Ga3SbS3 in Cm by DFT-PBEsol -> lowest optical phonon frequency at Γ (imaginary shown as negative) 36.63 cm^-1
CuPd5 in P4/mmm by hybrid DFT (HSE06) -> lowest optical phonon frequency at Γ (imaginary shown as negative) 63.38 cm^-1
InN, uniaxial strain ∥ [11-20]: -0.8% by vdW-DF2 -> lowest optical phonon frequency at Γ (imaginary shown as negative) 82.41 cm^-1
SbAsO4 in I41/a by hybrid DFT (HSE06) -> lowest optical phonon frequency at Γ (imaginary shown as negative) -101.0 cm^-1